First-principles data

| formula | symmetry | method | volume-normalized absorption cross section of a small nanosphere in water (400–700 nm) [μm²/μm³] | volume-normalized absorption cross section of a small nanosphere in water (700–1350 nm) [μm²/μm³] |
|---|---|---|---|---|
| Ni5GaB | P4/mmm | DFT-r2SCAN | 15 | 4.3 |
| ZrRhIrIn | F-43m | DFT-r2SCAN | 11 | 5.9 |
| Hf3Si | Pm-3n | DFT-r2SCAN | 16 | 5.0 |
| Ca3Ni7C2 | R-3m | DFT-r2SCAN | 20 | 5.6 |
| Y4GaC2Bi | P-6m2 | DFT-r2SCAN | 23 | 6.4 |
| SrAu4Cd2 | I4/mmm | DFT-r2SCAN | 20 | 4.8 |
| Y2Mg2Cu | Ibam | DFT-r2SCAN | 19 | 4.8 |
| Y4Sn3 | I-43d | DFT-r2SCAN | 17 | 5.3 |
| CaAg4Al | Cmmm | DFT-r2SCAN | 41 | 3.1 |
| YRuPdGe2 | I-4m2 | DFT-r2SCAN | 19 | 5.4 |
| Pd6BeSb2 | P-62m | DFT-r2SCAN | 16 | 5.5 |
| Ti3Nb | I4/mmm | DFT-r2SCAN | 14 | 5.0 |
| Sr3Ni4Ge4 | Immm | DFT-r2SCAN | 28 | 6.9 |
| Ca2Pd4AuGa3 | P-4m2 | DFT-r2SCAN | 26 | 4.3 |
| Nb6CS2 | P21/c | DFT-r2SCAN | 12 | 3.9 |
| TiSi | Cmcm | DFT-r2SCAN | 15 | 5.5 |